When wurtzite AlN doped with 33.3% La on the cation sites (film orientation (0001), 0% biaxial strain, Al32La16N48 simulation cell, one quasi-random structure) is calculated with r²SCAN+rVV10 (remark: not checked against measurements), the longitudinal sound speed along c at open circuit is 7.12 km/s.
We ran GGA-PBEsol on wurtzite Al0.75Sc0.25N with Zr on 6.25% of the cation sites and compensating vacancies on 2.08% of the cation sites ((0001) film at +1% biaxial strain, one quasi-random Al32Sc12Zr3N48 cell) (remark: not checked against measurements) and found that its longitudinal sound speed along c at open circuit is 8.24 km/s.
We ran GGA-PBEsol on wurtzite AlN doped with 25% Sc on the cation sites (σ = 0, single SQS configuration, Al36Sc12N48) and found that its longitudinal sound speed along c at open circuit is 9.02 km/s.
When wurtzite AlN with Si on 6.25% of the cation sites and compensating vacancies on 2.08% of the cation sites ((0001) film at +2% biaxial strain, one quasi-random Al44Si3N48 cell) is calculated with r²SCAN+rVV10 (remark: not checked against measurements), the longitudinal sound speed along c at open circuit is 10.62 km/s.
We ran r²SCAN on wurtzite GaN with In on 16.7% of the cation sites ((0001) film at +1% biaxial strain, one quasi-random Ga40In8N48 cell) (remark: not checked against measurements) and found that its longitudinal sound speed along c at open circuit is 7.48 km/s.
We ran r²SCAN on wurtzite-type AlN with B substituting 8.33% of the cations in c-axis-oriented columns (relaxed lattice, Al44B4N48 simulation cell) and found that its longitudinal sound speed along c at open circuit is 11.24 km/s.
We ran DFT-LDA on Ca-Ge co-doped wurtzite GaN with 16.7% Ca and 16.7% Ge on the cation sites (σ = 0, single SQS configuration, Ga32Ca8Ge8N48) (remark: not checked against measurements) and found that its longitudinal sound speed along c at open circuit is 7.25 km/s.
When wurtzite GaN with Mg on 8.33% of the cation sites and Sn on 8.33% of the cation sites (stress-free, one quasi-random Ga40Mg4Sn4N48 cell) is calculated with r²SCAN (remark: not checked against measurements), the longitudinal sound speed along c at open circuit is 7.76 km/s.
When Be-Sn co-doped wurtzite GaN with 16.7% Be and 16.7% Sn on the cation sites (σ = 0, single SQS configuration, Ga32Be8Sn8N48) is calculated with GGA-PBEsol (remark: not checked against measurements), the longitudinal sound speed along c at open circuit is 7.62 km/s.
We ran GGA-PBEsol on wurtzite AlN doped with 16.7% B on the cation sites (film orientation (0001), -2% biaxial strain, Al40B8N48 simulation cell, one quasi-random structure) (remark: not checked against measurements; linear only in small strains) and found that its longitudinal sound speed along c at open circuit is 11.03 km/s.
When wurtzite Ga0.75Sc0.25N doped with 2.08% Y on the cation sites (σ = 0, single SQS configuration, Ga35Sc12YN48) is calculated with DFT-LDA (remark: not checked against measurements), the longitudinal sound speed along c at open circuit is 7.16 km/s.
We ran GGA-PBEsol on wurtzite ZnO doped with 25% Sr on the cation sites (σ = 0, single SQS configuration, Zn36Sr12O48) (remark: not checked against measurements) and found that its longitudinal sound speed along c at open circuit is 5.40 km/s.
We ran r²SCAN+rVV10 on wurtzite Al0.67Sc0.33N doped with 2.08% Lu on the cation sites (σ = 0, single SQS configuration, Al31Sc16LuN48) and found that its longitudinal sound speed along c at open circuit is 8.51 km/s.
When Sr-Si co-doped wurtzite AlN with 8.33% Sr and 8.33% Si on the cation sites (σ = 0, single SQS configuration, Al40Sr4Si4N48) is calculated with r²SCAN+rVV10, the longitudinal sound speed along c at open circuit is 10.07 km/s.
We ran r²SCAN on oxygen-doped wurtzite AlN (12.5% of the anion sites) with 4.17% compensating cation vacancies (relaxed lattice, Al46N42O6 simulation cell) and found that its longitudinal sound speed along c at open circuit is 10.77 km/s.
We ran r²SCAN+rVV10 on Ca-Hf co-doped wurtzite Al0.67Sc0.33N with 8.33% Ca and 8.33% Hf on the cation sites (σ = 0, single SQS configuration, Al24Sc16Hf4Ca4N48) and found that its longitudinal sound speed along c at open circuit is 7.37 km/s.
We ran GGA-PBEsol on wurtzite AlN alloyed with Y at 16.7% of cation sites, with Y filling contiguous (0001) planes in turn (relaxed lattice, Al40Y8N48 simulation cell) and found that its longitudinal sound speed along c at open circuit is 9.13 km/s.
When wurtzite Al0.67Sc0.33N with Y on 16.7% of the cation sites (stress-free, one quasi-random Al24Sc16Y8N48 cell) is calculated with r²SCAN+rVV10, the longitudinal sound speed along c at open circuit is 7.79 km/s.
When wz-Zn0.67Mg0.33O with Hf and compensating vacancies on 2.08% and 2.08% of the cation lattice sites, respectively (σ = 0, single SQS configuration, Zn30Mg16HfO48) is calculated with HSE (remark: not checked against measurements), the longitudinal sound speed along c at open circuit is 6.24 km/s.
We ran GGA-PBEsol on wurtzite GaN doped with 33.3% Lu on the cation sites (film orientation (0001), -2% biaxial strain, Ga32Lu16N48 simulation cell, one quasi-random structure) (remark: not checked against measurements) and found that its longitudinal sound speed along c at open circuit is 5.79 km/s.
We ran r²SCAN on Zn-Hf co-doped wurtzite AlN with 12.5% Zn and 12.5% Hf on the cation sites (σ = 0, single SQS configuration, Al36Zn6Hf6N48) and found that its longitudinal sound speed along c at open circuit is 8.04 km/s.
We ran r²SCAN+rVV10 on Ca-Hf co-doped wurtzite AlN with 16.7% Ca and 16.7% Hf on the cation sites (film orientation (0001), -2% biaxial strain, Al32Ca8Hf8N48 simulation cell, one quasi-random structure) (remark: not checked against measurements) and found that its longitudinal sound speed along c at open circuit is 7.67 km/s.
When wurtzite AlN with Mg on 8.33% of the cation sites and O on 8.33% of the anion sites (σ = 0, single SQS configuration, Al44Mg4N44O4) is calculated with DFT-LDA, the longitudinal sound speed along c at open circuit is 10.60 km/s.
We ran r²SCAN+rVV10 on wurtzite AlN doped with 27.1% Sc on the cation sites (σ = 0, single SQS configuration, Al35Sc13N48) and found that its longitudinal sound speed along c at open circuit is 9.26 km/s.
When wurtzite GaN doped with 16.7% Lu on the cation sites (film orientation (0001), -3% biaxial strain, Ga40Lu8N48 simulation cell, one quasi-random structure) is calculated with DFT-LDA (remark: not checked against measurements), the longitudinal sound speed along c at open circuit is 7.05 km/s.
When wurtzite GaN with Sc on 33.3% of the cation sites ((0001) film at +1% biaxial strain, one quasi-random Ga32Sc16N48 cell) is calculated with r²SCAN+rVV10 (remark: not checked against measurements), the longitudinal sound speed along c at open circuit is 6.96 km/s.
When wz-ZnO with Si and compensating vacancies on 2.08% and 2.08% of the cation lattice sites, respectively (σ = 0, single SQS configuration, Zn46SiO48) is calculated with DFT-LDA (remark: not checked against measurements), the longitudinal sound speed along c at open circuit is 6.43 km/s.
When Mg-W co-doped wurtzite AlN with 12.5% Mg and 4.17% W on the cation sites (σ = 0, single SQS configuration, Al40Mg6W2N48) is calculated with HSE, the longitudinal sound speed along c at open circuit is 9.47 km/s.
When Mg-Si co-doped wurtzite AlN with 16.7% Mg and 16.7% Si on the cation sites (film orientation (0001), +2% biaxial strain, Al32Mg8Si8N48 simulation cell, one quasi-random structure) is calculated with GGA-PBEsol (remark: not checked against measurements), the longitudinal sound speed along c at open circuit is 9.93 km/s.
We ran DFT-LDA on Li-Al co-doped wurtzite ZnO with 4.17% Li and 4.17% Al on the cation sites (σ = 0, single SQS configuration, Zn44Li2Al2O48) (remark: not checked against measurements) and found that its longitudinal sound speed along c at open circuit is 6.57 km/s.
When wurtzite AlN alloyed with La at 16.7% of cation sites, with La filling contiguous (0001) planes in turn (relaxed lattice, Al40La8N48 simulation cell) is calculated with r²SCAN+rVV10, the longitudinal sound speed along c at open circuit is 8.45 km/s.
We ran HSE on w-Al0.67Sc0.33N with Zn at 6.25% of the metal sites and charge-balancing vacancies at 2.08% of the N sites (σ = 0, single SQS configuration, Al29Sc16Zn3N47) and found that its longitudinal sound speed along c at open circuit is 8.47 km/s.